We ran rev-vdW-DF2//r2SCAN+rVV10 on the reaction Ga(CH3)3(g) → Ga(CH3)2* + CH3* (dissociative adsorption; Ga(CH3)2 goes to the Si rest atom and CH3 to the Si adatom) at an adatom and the nearest rest atom (bare Si and bare Si) on clean Si(111)-2×2 with adatoms (in-plane supercell area of 1.54 nm²) (remark: not checked against measurements) and found that its adsorption energy E_ads of the reactant (negative = exothermic) is -0.99 eV and its reaction energy ΔEr with respect to the isolated reactants is -2.33 eV. When the reaction O-H* + SiH3(NSi2H6) → O-SiH3* + disilazane (first ligand exchange) on hydroxylated (101) surface of α-cristobalite SiO₂, 4.9 OH nm⁻², all single silanols (A = 1.63 nm² per surface cell) is calculated with ωB97M-V//r2SCAN+rVV10 (remark: not checked against measurements), the E_ads before reaction (negative = bound) is -0.53 eV, the E(separated products) − E(separated reactants) is -0.50 eV, the ΔE_rxn from the separated reactants to the adsorbed products, prior to desorption is -0.98 eV and the product desorption energy is 0.48 eV.